HSE gives Au replacing Ga in GaN (gallium(III) nitride) (charge -1, spin 1/2, about C3v symmetry, nucleus: Ga with 4 N at 1.95 to 1.96 Å, 5.15 Å from the atom with the most spin) (remark: the isotropic part lacks core polarization) a ⁶⁹Ga A-tensor eigenvalue of least magnitude of 18.3 MHz, a gallium-69 hyperfine parameter along the principal axis of second-strongest coupling of 18.3 MHz and a ⁶⁹Ga principal hyperfine coupling constant (largest in magnitude) of 23.3 MHz.